{"compound": "amorphous InGaZnO_x (In/Ga/Zn molar ratio 1/4/1)", "system": "O atom (bonded to 1 In, 1 Ga and 1 Zn; 2.86 Å from the defect) at an O vacancy (charge 0; the missing O was bonded to 3 Ga; nearest metals Ga at 1.4 Å, Ga at 1.6 Å, Ga at 2.1 Å, Ga at 2.8 Å and Ga at 3.4 Å)", "method": "LAK on r2SCAN geometries", "remark": "such values missed their lab check; a learned potential made the glass", "¹⁷O quadrupolar coupling constant C_Q [MHz]": 3.80}
{"compound": "C14 Laves phase KNa2", "system": "r²SCAN geometry", "method": "PBEsol", "remark": "a lower, magnetic state may exist", "ballistic-limit conductance per cross-sectional area, current crossing the (0001) plane [×10¹⁵ S/m²]": 0.316, "ballistic-limit conductance per cross-sectional area, current crossing the (10-10) plane [×10¹⁵ S/m²]": 0.315, "ballistic-limit conductance per cross-sectional area, current crossing the (11-20) plane [×10¹⁵ S/m²]": 0.316, "ballistic-limit conductance per cross-sectional area, current crossing the (10-11) plane [×10¹⁵ S/m²]": 0.331}
{"compound": "Ni3Al", "space_group": "#221", "system": "B interstitial (B_i), most favorable site, B 6-fold coordinated to Ni, μ_B referenced to B2H6 consumed and H2 formed", "method": "r2SCAN+rVV10 on rescaled r2SCAN geometries", "remark": "not checked against measurements; run without spin, though r2SCAN would give the crystal moments", "solution energy without ZPE correction [eV]": -0.80, "impurity solution energy after r2SCAN zero-point correction [eV]": -1.11}
{"compound": "monoclinic ZrO2", "space_group": "#14", "system": "Ti interstitial (Ti_i)", "method": "DD-RSH-CAM", "Ti–O nearest-neighbour bond length for charge +4 [angstrom]": 1.80, "Ti–O nearest-neighbour bond length for charge +3 [angstrom]": 1.91, "Ti–O nearest-neighbour bond length for charge +2 [angstrom]": 1.92, "Ti–O nearest-neighbour bond length for charge +1 [angstrom]": 2.01, "Ti–O nearest-neighbour bond length for charge 0 [angstrom]": 2.01, "Ti–O nearest-neighbour bond length for charge -1 [angstrom]": 2.02}
{"compound": "CH3 adsorbed on Ru(0001) precovered with 6.9 CH3 per nm²", "system": "1.02 nm² cell", "method": "rev-vdW-DF2", "adsorbate net charge from Bader charge analysis [e]": -0.29, "ΔΦ (after minus before adsorption) [eV]": 0.26, "wavenumber of the stiffest harmonic adsorbate mode [cm-1]": 2822}
{"compound": "gaseous HfOCl2", "system": "name: dichlorooxohafnium", "method": "r2SCAN-D4//ωB97X-D3(BJ)", "remark": "not checked against measurements", "vertical ionization potential [eV]": 10.61, "IP_ad [eV]": 10.11, "electron affinity (vertical) [eV]": 2.17, "electron affinity (adiabatic) [eV]": 2.21, "vertical detachment energy (VDE) of the anion [eV]": 2.37}
{"compound": "amorphous InGaZnO_x (In/Ga/Zn molar ratio 10/1/1)", "system": "O atom (bonded to 4 In; to 3 In without the defect; 3.29 Å from the defect) at an O vacancy (charge +2; the missing O was bonded to 4 In; nearest metals In at 2.1 Å, In at 2.3 Å, In at 2.7 Å, In at 2.9 Å and In at 3.2 Å)", "method": "LAK on r2SCAN geometries", "remark": "such values missed their lab check; a learned potential made the glass", "¹⁷O quadrupolar coupling constant C_Q [MHz]": -3.62}
{"compound": "gas-phase dissociation Ge(allyl)Cl3 → Ge(allyl)Cl2 + Cl", "method": "r2SCAN-D4//ωB97X-D3(BJ)", "remark": "not checked against measurements", "bond strength (BDE, 0 K) [eV]": 3.84}